Within r²SCAN, interstitial K in amorphous HfAl$_{2}$O$_{5}$ (charge +1, mean over cells' lowest sites) (remark: this method missed its lab check; a learned potential made the glass) is found to have a nearest-neighbor distance of K of 2.43 angstrom.